Simulation summary

Compound, System, Method, Remark, Result
polar o-phase (Pca21) Hf₀.₅Zr₀.₅O₂ (011) film with 8 layers of metal ions and vacuum on both sides, "polar axis c, Hf and Zr in alternate planes, at -3% biaxial strain, with 1 × (OH⁻ added on the positive face and H⁺ added on the negative face) per 35 Å² cell", HSE06 on r2SCAN+rVV10 geometries, "not checked against measurements; rough, as the bare film leaves this phase", "energy change from the bare film (per pair of charges put on the faces, taking up H2O, negative if favorable) -0.374 eV"
polar o-phase (Pca21) ZrO₂ (011) film with 8 layers of metal ions and vacuum on both sides, "polar axis c, 1×2 cell, with 1 × (O²⁻ added on the positive face and O²⁻ taken off on the negative face) per 76 Å² cell", r2SCAN on r2SCAN+rVV10 geometries, "not checked against measurements; rough, as the bare film leaves this phase", "energy change from the bare film (per pair of charges put on the faces, negative if favorable) 2.381 eV"
a free-standing (100) film of 8 cation layers cut from tetragonal (P42/nmc) HfO2, "indexed on a 3.6 × 3.6 × 5.2 Å cell, with 3 × (O added as a peroxide) on each face per 37 Å² cell", PBEsol on r2SCAN+rVV10 geometries, "not checked against measurements; it may have no barrier to the lower form; rough, as the bare film leaves this phase; only metastable", "energy change from the bare film (per O added as a peroxide, taking up O2, negative if favorable) 0.610 eV"